* In13Cd2Ag3Ni6 [P3m1, no. 156]: r²SCAN shear modulus 37 GPa, Young's modulus 97 GPa
* Cu3Er3Sb4 [I-43d, no. 220]: r²SCAN shear modulus 56 GPa, Young's modulus 138 GPa
* Cr12Ge6O27Cl4F2 [C2]: r²SCAN+U+rVV10 shear modulus 24 GPa, Young's modulus 58 GPa
* Ra2S [P-3m1]: r²SCAN+D4 shear modulus 6 GPa, Young's modulus 16 GPa
* CoLa16Te15 [Im-3m, no. 229]: r²SCAN+rVV10 shear modulus 28 GPa, Young's modulus 71 GPa
* Be2Si2C3 [P-4m2, no. 115]: r²SCAN shear modulus 216 GPa, Young's modulus 488 GPa
* Mo3TaCs8O16 [P-1, no. 2]: r²SCAN+U shear modulus 7 GPa, Young's modulus 18 GPa
* half-Heusler NiMgSb: r²SCAN shear modulus 49 GPa, Young's modulus 126 GPa
* AuGa [Pnma]: r²SCAN shear modulus 28 GPa, Young's modulus 77 GPa
* MnPrB4 [Pbam, no. 55]: r²SCAN shear modulus 159 GPa, Young's modulus 361 GPa
* Sc6Ir7Ga16 [Fm-3m]: r²SCAN shear modulus 48 GPa, Young's modulus 130 GPa
* Be2La2O5 [C2/c, no. 15]: r²SCAN shear modulus 82 GPa, Young's modulus 210 GPa
* Cd3I5 [P-3m1, no. 164]: r²SCAN+rVV10 shear modulus 9 GPa, Young's modulus 23 GPa
* Ba5Mo4O20As [P-1, no. 2]: r²SCAN+U shear modulus 25 GPa, Young's modulus 65 GPa
* In2BiO3F3 [P21/c, no. 14]: r²SCAN+rVV10 shear modulus 43 GPa, Young's modulus 115 GPa
* SnCa2O4 [Pbam, no. 55]: r²SCAN+rVV10 shear modulus 73 GPa, Young's modulus 185 GPa
* Bi2Na2Cs2TeS3 [Pc, no. 7]: r²SCAN+rVV10 shear modulus 7 GPa, Young's modulus 17 GPa
* ZrC53 [F-43m, no. 216]: r²SCAN shear modulus 352 GPa, Young's modulus 822 GPa
* IrTaAs [Pnma, no. 62]: r²SCAN shear modulus 63 GPa, Young's modulus 174 GPa
* Sn3Pb7Au3Pt7Zr4Sc3Th3 [R3m, no. 160]: r²SCAN+rVV10 shear modulus 51 GPa, Young's modulus 133 GPa
* Ti23RhO48 [Cm, no. 8]: r²SCAN+U shear modulus 67 GPa, Young's modulus 180 GPa
* Cs2Cd2O3 [P21/m]: r²SCAN shear modulus 16 GPa, Young's modulus 43 GPa
* Pd6BaO8 [Fm-3m, no. 225]: r²SCAN shear modulus 37 GPa, Young's modulus 102 GPa
* Zn2BaO3 [Immm, no. 71]: r²SCAN shear modulus 56 GPa, Young's modulus 146 GPa